## gaseous TaO(OH)(OtBu)2, name: bis(tert-butoxo)(hydroxo)oxotantalum
ωB97M-V//ωB97X-D3(BJ) results
E(cation, optimized) − E(cation, neutral geometry): -0.78 eV

## indium zinc oxide (amorphous, 5 In per 1 Zn), O atom (bonded to 3 In; 3.56 Å from the defect) at an O vacancy (charge +2; the missing O was bonded to 4 In; nearest metals In at 2.3 Å, In at 2.7 Å, In at 2.7 Å, In at 2.8 Å and In at 3.4 Å)
r2SCAN meta-GGA results
remark: such values missed their lab check; a learned potential made the glass
C_Q(¹⁷O): 2.56 MHz
electric field gradient asymmetry parameter: 0.81